First-principles data

rev-vdW-DF2 gives AlFeBi2O6 [Pmm2, #25] (+1% (001) biaxial strain) (remark: not the ground state) a theoretical electronic band gap of 0.51 eV.
DFT-LDA gives PbCd4S4Se [I-4m2] a theoretical electronic band gap of 0.95 eV.
PBE+D3(BJ) gives Zn2CaPSb [Pmmm, #47] a theoretical electronic band gap of 0.00 eV.
DFT (r2SCAN) predicts that Heusler Ru2AlTi has a theoretical electronic band gap of 0.00 eV.
HSE06@PBE gives HfSnSi2O8 [Pm] a theoretical electronic band gap of 4.28 eV.
HSE06@PBE gives P2Se3 [Pnma, #62] a theoretical electronic band gap of 0.88 eV.
LDA+SOC predicts that B1 PbTe has a theoretical electronic band gap of 0.21 eV. Experiment gives it a band gap of 0.29 eV (cubic, 300 K).
DFT (PBE) gives Pt3CoTiSi10 [R3m, #160] a theoretical electronic band gap of 0.00 eV.
LAK gives ZrHf2SiO8 [C222, #21] (in the unit cell of Hf2ZrTiO8) a theoretical electronic band gap of 4.57 eV.
HSE06@PBE predicts that ZnCdSi2O6 [R3, #146] has a theoretical electronic band gap of 4.73 eV.
DFT (PBEsol) gives AlPtMo6 [Pm-3, #200] (ε_[110] = +3%, uniaxial) a theoretical electronic band gap of 0.00 eV.
GW (G0W0 from PBE) gives w-BN [P63mc] (+3% uniaxial strain along [0001], other dimensions held) a theoretical electronic band gap of 6.85 eV. Experimentally, unstrained BN (phase not stated) has a band gap of 6.4 eV (300 K, indirect).